We ran r²SCAN+rVV10 on NaLuTi₂O₆ (sodium lutetium titanium oxide) in Amm2 and found that its hole effective mass (harmonic mean over directions) is 1.504 mₑ. When YScGaN₃ (yttrium scandium gallium nitride) in P3m1 is calculated with WC, the hole effective mass (harmonic mean over directions) is 0.617 mₑ. We ran r²SCAN on ordered W₀.₅Mo₀.₅O₃ in P4/mmm (remark: doubtful) and found that its hole effective mass (harmonic mean over directions) is 1.868 mₑ. When Hf₂PtNiSn₂ intermetallic in R3m is calculated with mBJ, the hole effective mass (harmonic mean over directions) is 0.485 mₑ. When CsAu₂I₃ (cesium gold iodide) in Cmcm is calculated with optB88-vdW, the hole effective mass (harmonic mean over directions) is 1.354 mₑ. When ordered Na₀.₅Li₀.₅H in P4/mmm (ε_biax = -1% in the (001) plane) is calculated with GGA-PBEsol, the hole effective mass (harmonic mean over directions) is 0.634 mₑ, the ΔE vs. the undeformed cell is 0.802 meV atom⁻¹ and the mean in-plane normal stress in the tension-positive convention is -0.712 GPa. We ran WC on ordered Mg₀.₂Zn₀.₈O in I4̄m2 (ε_biax = +2% in the (110) plane) and found that its hole effective mass (harmonic mean over directions) is 0.573 mₑ. When Na₂CuClBr₂ in P3m1 is calculated with GGA-PBE, the hole effective mass (harmonic mean over directions) is 2.315 mₑ. We ran GGA-PBEsol on GeO₂ in Pccn (ε_biax = +1.5% in the (001) plane) (remark: doubtful) and found that its hole effective mass (harmonic mean over directions) is 2.565 mₑ. We ran PW91 on ordered Hf₀.₅Ti₀.₅GeO₄ in Pm (remark: doubtful) and found that its hole effective mass (harmonic mean over directions) is 3.321 mₑ. When ordered W₀.₇₅Mo₀.₂₅S₁.₇₅Se₀.₂₅ in P3m1 (uniaxially strained by -1.5% along [11̄00]) is calculated with PBE+D3(BJ), the hole effective mass (harmonic mean over directions) is 0.889 mₑ, the ΔE vs. the undeformed cell is 3.039 meV atom⁻¹ and the σ_uniaxial (tensile > 0) is -3.591 GPa. When ZnIn2Se2Te2 in C2 is calculated with GGA-PBEsol, the hole effective mass (harmonic mean over directions) is 0.151 mₑ. When Ag₅Ti₂F₁₃ (silver titanium fluoride) in C2/m (ε_biax = +1.5% in the (001) plane) is calculated with RPBE (remark: doubtful), the hole effective mass (harmonic mean over directions) is 4.956 mₑ. When LuYAl₂O₆ (lutetium yttrium aluminum oxide) in R32 (P = 1.5 GPa) is calculated with r²SCAN, the hole effective mass (harmonic mean over directions) is 0.936 mₑ. We ran GGA-PBEsol on YSc₂InN₄ (yttrium scandium indium nitride) in P4mm and found that its hole effective mass (harmonic mean over directions) is 0.380 mₑ, its G_Hill is 120.0 GPa, its polycrystalline Young's modulus (Hill) is 295.3 GPa, its elastic tensor component C11 is 366.3 GPa and its elastic tensor component C12 is 79.90 GPa. We ran DFT-LDA on La₂LuAlO₆ (lanthanum lutetium aluminum oxide) in C2/m and found that its hole effective mass (harmonic mean over directions) is 1.329 mₑ.